{"compound": "NiZn6", "space_group": "Cmcm, no. 63", "method": "DFT-r2SCAN", "lattice constant a [Å]": 7.209, "lattice constant b [Å]": 6.399, "lattice constant c [Å]": 8.410}
{"compound": "Ti6WO12", "space_group": "R-3", "system": "(10-11) surface, 11.3 Å film", "method": "DFT-PBEsol", "theoretical band gap [eV]": 0.00}
{"compound": "TaZn3", "space_group": "P63/mmc, no. 194", "system": "Nb_Ta (site 2 of 2), 1 in 12", "method": "PBEsol+DMFT", "largest lasting moment of a d shell in the paramagnet [μB]": 0.104, "largest instantaneous moment of a d shell [μB]": 1.766}
{"compound": "Ti3TaAl2C2", "space_group": "P3m1, no. 156", "system": "B_C (next to 6 Ti), 12.5% B", "method": "rev-vdW-DF2", "density of states within about 0.4 eV of the Fermi level [states/eV per atom]": 0.410}
{"compound": "YRh3Sn2", "space_group": "P6mm, no. 183", "method": "DFT-r2SCAN", "lattice constant a [Å]": 5.681, "lattice constant c [Å]": 4.217}
{"compound": "Cd3ZnSSe3", "space_group": "Pm, no. 6", "method": "DFT-PBEsol", "theoretical widest gap near the Fermi level [eV]": 0.574, "theoretical gap between filled and empty levels [eV]": 0.574}
{"compound": "Cu2ZnSnO4", "space_group": "C2/m, no. 12", "system": "neutral Va_Sn, 32-atom cell", "method": "DD-RSH-CAM", "remark": "doubtful", "theoretical widest gap near the Fermi level [eV]": 0.346}
{"compound": "Ti3Se4", "space_group": "P63/m", "system": "Ga substituting for Ti, 8.33% Ga", "method": "DFT-PBEsol", "density of states within about 0.4 eV of the Fermi level [states/eV per atom]": 0.632}
{"compound": "Ta2N", "space_group": "P-31m", "system": "(10-11) surface, 6.7 Å film", "method": "DFT-HSE06", "theoretical band gap [eV]": 0.00, "lab value": "bulk Ta2N (phase not stated): band gap 0 eV (metallic, no gap)"}
{"compound": "Ca2Ir2In", "space_group": "P4/mbm", "system": "(100) surface, 13.7 Å film", "method": "DFT (LDA)", "density of states within about 0.2 eV of the Fermi level [states/eV per atom]": 0.482}
{"compound": "SrMg2Rh2", "space_group": "I4/mmm, no. 139", "method": "mTASK", "density of states within about 0.4 eV of the Fermi level [states/eV per atom]": 0.393}
{"compound": "ZrGa2Al", "space_group": "I-4m2", "method": "DFT-PBEsol", "volume [Å³ per atom]": 17.0}